First-principles data

formula; case; method; remark; isotropic hyperfine parameter for ⁶⁹Ga [MHz]; principal value of A(⁶⁹Ga) with the smallest magnitude [MHz]; ⁶⁹Ga HFC tensor principal value of intermediate magnitude [MHz]; largest-magnitude principal value of the ⁶⁹Ga hyperfine tensor [MHz]
amorphous Ga2O3; "Ga atom (neighbours O at 1.88, 1.89, 1.95, 1.95 and 2.07 Å; nearest metal Ga at 2.84 Å; 4.44 Å from the defect) at an O vacancy holding one H (charge 0; as H on metal; the missing O was bonded to 3 Ga; nearest metals Ga at 1.9 Å, Ga at 2.0 Å, Ga at 3.0 Å, Ga at 3.0 Å and Ga at 3.0 Å)"; HSE06 on r²SCAN geometries; "not checked against measurements; a learned potential made the glass; this method's Ga and In couplings were 30 to 70% too small in two measured radicals; the isotropic part lacks core polarization; this form is never the stable one in HSE06"; 84.0; 82.0; 82.0; 88.0
a-InGaZnO4 cooled at a rate of 3 × 10¹² K/s; "Ga atom (neighbours O at 1.81, 1.81 and 1.87 Å; nearest metal Zn at 2.82 Å; 1.55 Å from the defect) with the most spin in its sphere at an O vacancy (charge +1; the missing O was bonded to 2 In, 1 Ga and 1 Zn; nearest metals Ga at 1.5 Å, Zn at 2.0 Å, In at 2.1 Å, In at 2.6 Å and Zn at 3.3 Å)"; r2SCAN; "not checked against measurements; a learned potential made the glass; this method's Ga and In couplings were 30 to 70% too small in two measured radicals; the isotropic part lacks core polarization; this form is never the stable one in HSE06"; 1090; 1036; 1039; 1196